Simulation summary

- Hf₂Nb₂CN₃ (P2/m, #10), (110) facet, slab thickness = 5.3 Å: r²SCAN calculated band-gap energy 0.00 eV
- titanium vanadium antimonide (TiV₂Sb) (P4₂/mmc, #131), neutral v_V defect, 32-atom supercell, referenced to the pure elements: PBEsol E_f 1.81 eV
- vanadium arsenide (V₃As₂) (P4/m, #83), Ga_As defect (8-fold site), 1/16 substitution: r²SCAN+rVV10 (remark: doubtful) D(E) averaged from about 0.4 eV below to about 0.4 eV above EF 0.604 states/eV per atom, spin polarisation near the Fermi level 9.77 %, net spin magnetisation per cell 20.68 μ_B, largest single-site spin moment (m_max) 1.886 μ_B
- intermetallic FeCo₃Ni₈ (P-31m, #162), (10-10) facet, slab thickness = 7.4 Å: PET-OMat-S (machine-learned potential) surface energy per unit area 2.50 J/m²